Simulation summary

Within r²SCAN, SrCaRu2Ge2 [P4mm] is found to have a volume of 22.0 Å³/atom.
Within PBEsol, ordered Ga<sub>0.25</sub>Al<sub>0.75</sub>Sb<sub>0.75</sub>As<sub>0.25</sub> [R3m] (remark: without LO-TO splitting) is found to have an ω<sub>max</sub>(Γ) of 351 cm-1.
Within SevenNet-l3i5 (machine-learned potential), Rb5NaSOTe [P4mm] is found to have a volume of 43.5 Å³/atom.
Within r²SCAN, Cs<sub>2</sub>ScAlTe<sub>4</sub> [C2] (+2% (001) biaxial strain) is found to have a lowest zone-center optical phonon frequency (negative if imaginary) of 20.11 cm-1, a mean high-frequency relative permittivity of 4.171 and a n<sub>avg</sub> (long-wavelength limit, mean over directions) of 2.042.
Within r²SCAN+D3(BJ), Rb2NbSeCl5 [I4mm] (at 4 GPa) is found to have a lowest zone-center optical phonon frequency (negative if imaginary) of 46.74 cm-1, a mean high-frequency relative permittivity of 4.178 and a n<sub>avg</sub> (long-wavelength limit, mean over directions) of 2.044.
Within HSE06, TiNbFe [Imma] is found to have an elastic Debye temperature θ<sub>D</sub> of 436.6 K.
Within HSE06, MgRuAl [Pmmm] is found to have a polycrystalline P-wave velocity of 6.228 km s⁻¹, a speed of sound (shear waves, polycrystal) of 3.493 km s⁻¹ and an elastic Debye temperature θ<sub>D</sub> of 440.2 K.
SnCdSeTe [Pmc2<sub>1</sub>] (constrained to the SnGeSeTe lattice) was studied in r²SCAN+rVV10 (remark: without LO-TO splitting), where its ω<sub>max</sub>(Γ) equals 168 cm-1.
Within PBEsol, HfCuGa [P-6m2] is found to have a lowest zone-center optical phonon frequency (negative if imaginary) of 118.6 cm-1, a phonon resistivity ρ<sub>ph</sub> perpendicular to c at T = 300 K of 18.71 μΩ·cm, a phonon resistivity ρ<sub>ph</sub> parallel to c at T = 300 K of 44.97 μΩ·cm, an electron-phonon coupling constant λ of 0.160 and an electronic mean free path at T = 300 K of 14.16 nm.
VMo<sub>2</sub>S<sub>5</sub>Se [P3m1] was studied in r²SCAN+D3(BJ), where its theoretical density equals 4.924 g/cm^3, its average nearest-neighbor distance equals 2.399 Å, its a-axis length equals 3.194 Å, its unit-cell parameter c equals 18.40 Å and its mean distance between the vanadium site and the 6 closest atoms equals 2.358 Å.
inverse Heusler Ti<sub>2</sub>CoGa was studied in HSE06 (remark: doubtful), where its maximum spin magnetic moment on a single atom equals 1.509 Bohr magnetons.
Within r²SCAN, PdIrGeSi [P4mm] is found to have an enthalpy of formation of -0.20 eV/atom.
Within PBEsol, BeMg<sub>3</sub>S<sub>4</sub> [P-43m] (remark: doubtful) is found to have a hole effective mass m<sub>h</sub>* harmonically averaged over directions of 0.707 m_e.
Within vdW-DF2, CdZn<sub>3</sub>SiO<sub>6</sub> [R3m] (remark: doubtful: the gap is so narrow that the bands may be inverted) is found to have a hole effective mass m<sub>h</sub>* harmonically averaged over directions of 4.287 m_e.
Within r²SCAN, Sr8BaLaZn2 [I4/mmm] is found to have a volume of 45.6 Å³/atom.
Within r²SCAN, V2Al [Cmcm] is found to have an a-axis length of 4.250 Å, a unit-cell parameter b of 9.386 Å, a unit-cell parameter c of 4.161 Å, a theoretical density of 5.156 g/cm^3, an average nearest-neighbor distance of 2.556 Å and a minimum first-shell distance around V of 2.538 Å.